crystal, symmetry, case, method, remark, result
Pd, Fm-3m, "(111) surface, 15.7 Å film", LDA, -, density of states within about 0.2 eV of the Fermi level 2.157 states/eV per atom
Sn2Ge3, C2/m, "(100) surface, 18.7 Å film, hydrogen-capped", PBEsol, doubtful, density of states within about 0.2 eV of the Fermi level 0.032 states/eV per atom
AlCuNi, -, "(110) thin film, approximately 12 Å thick, with Sn on the outermost Al sites", r²SCAN, -, density of states within about 0.2 eV of the Fermi level 0.480 states/eV per atom
ZnSiS3, R3m, -, PBE+D3(BJ), -, density of states within about 0.2 eV of the Fermi level 0.236 states/eV per atom
CGeSn2, R3m, -, LDA, -, density of states within about 0.2 eV of the Fermi level 0.170 states/eV per atom; mean Fermi velocity 4.508 10⁵ m/s
CoGe, Pm-3m, -, AM05, -, density of states within about 0.2 eV of the Fermi level 0.867 states/eV per atom; spin polarisation near the Fermi level -47.31 %; largest spin moment on one atom 0.625 μB
CSi3, R3m, "(11-20) surface, 6.6 Å thick film", PBEsol, -, density of states within about 0.2 eV of the Fermi level 0.339 states/eV per atom
BCoFe, Fmmm, "(110) surface, 5.3 Å thick film", PBEsol, -, density of states within about 0.2 eV of the Fermi level 0.907 states/eV per atom; spin polarisation near the Fermi level -41.34 %; largest spin moment on one atom 2.547 μB
AgTaW3, Cm, "(010) surface, 6.8 Å thick film", PBEsol, -, density of states within about 0.2 eV of the Fermi level 0.853 states/eV per atom
orthorhombic Cu2GeSe3, -, "(010) surface, 11.9 Å thick film", PBEsol, doubtful, density of states within about 0.2 eV of the Fermi level 0.155 states/eV per atom
CNTi2, R-3m, "(11-20) surface, 4.5 Å thick film", PBE, -, density of states within about 0.2 eV of the Fermi level 0.432 states/eV per atom
BC8 Ge, -, -, PBEsol, -, density of states within about 0.2 eV of the Fermi level 0.205 states/eV per atom
Fe2LaSi2, I4/mmm, "(100) surface, 8.1 Å thick film", PBE, doubtful, density of states within about 0.2 eV of the Fermi level 1.386 states/eV per atom
LiAg, -, "(110) film, about 13 Å thick, with Zr for the outermost Li", r²SCAN, doubtful, density of states within about 0.2 eV of the Fermi level 0.564 states/eV per atom
CoCuP2Y, I-4m2, -, PBE, -, density of states within about 0.2 eV of the Fermi level 0.346 states/eV per atom
AgAuSn2, P-3m1, "(10-10) surface, 14.9 Å thick film", PBEsol, -, density of states within about 0.2 eV of the Fermi level 0.413 states/eV per atom